Simulation summary

Crystal, Case, Method, Remark, Result
"OH/Si(100)-p(2×2), clean surface with buckled dimers", "coverage 0.85 per nm², intact", r2SCAN+rVV10, -, "E_def,surf 0.50 eV; deformation energy of the adsorbate 0.01 eV; interaction energy of the deformed adsorbate and surface -5.04 eV; non-local van der Waals contribution to the adsorption energy -0.06 eV; adsorption-induced change in zero-point energy 0.13 eV; highest harmonic wavenumber of the adsorbate 3818 cm⁻¹"
SiPh(OMe)3 adsorbed on amorphous SiO2 with 2.1 OSiMe3 and 2.1 OH per nm², "coverage 0.69 per nm², intact", r2SCAN+rVV10, "distant slab atoms move, so it may depend on the cell's size; one small patch, and a learned potential made the glass; the surface is metastable, as it has a lower form", "E_def,surf 0.31 eV; deformation energy of the adsorbate 0.10 eV; interaction energy of the deformed adsorbate and surface -1.34 eV; non-local van der Waals contribution to the adsorption energy -0.80 eV"
AsH3 adsorbed on hydroxylated α-Al2O3(0001) with 15.3 × 10¹⁴ bridging OH per cm², "coverage 0.73 per nm², intact", r2SCAN+rVV10, -, "E_def,surf 0.01 eV; deformation energy of the adsorbate 0.00 eV; interaction energy of the deformed adsorbate and surface -0.32 eV; non-local van der Waals contribution to the adsorption energy -0.15 eV; adsorption-induced change in zero-point energy 0.04 eV; highest harmonic wavenumber of the adsorbate 2220 cm⁻¹"
C2H4 adsorbed on TiN(111) with a full monolayer of O at the next N lattice sites and 1/3 ML H bonded to the O, "coverage 1.08 per nm², intact", r2SCAN+rVV10, an idealized termination, "E_def,surf 0.01 eV; deformation energy of the adsorbate 0.00 eV; interaction energy of the deformed adsorbate and surface -0.40 eV; non-local van der Waals contribution to the adsorption energy -0.16 eV; adsorption-induced change in zero-point energy 0.04 eV; highest harmonic wavenumber of the adsorbate 3216 cm⁻¹"
H2/chlorinated m-HfO2(-111) with 2.3 terminal + 6.9 bridging Cl nm⁻², "coverage 0.76 per nm², intact", r2SCAN+rVV10, -, "E_def,surf 0.00 eV; deformation energy of the adsorbate 0.00 eV; interaction energy of the deformed adsorbate and surface -0.06 eV; non-local van der Waals contribution to the adsorption energy -0.04 eV; adsorption-induced change in zero-point energy 0.05 eV; highest harmonic wavenumber of the adsorbate 4391 cm⁻¹"
"(benzene)(1,3-cyclohexadiene)ruthenium adsorbed on β-Si3N4(0001) with 6.0 NH2 and 6.0 NH per nm²", "coverage 0.67 per nm², intact", r2SCAN+rVV10, -, "E_def,surf 0.02 eV; deformation energy of the adsorbate 0.02 eV; interaction energy of the deformed adsorbate and surface -0.72 eV; non-local van der Waals contribution to the adsorption energy -0.48 eV"
"BuSH adsorbed on hydroxylated anatase TiO2(001), with 4.7 terminal OH per nm²", "coverage 0.78 per nm², intact", r2SCAN+rVV10, the real surface's reconstruction is left out, "E_def,surf 0.08 eV; deformation energy of the adsorbate 0.03 eV; interaction energy of the deformed adsorbate and surface -0.90 eV; non-local van der Waals contribution to the adsorption energy -0.35 eV"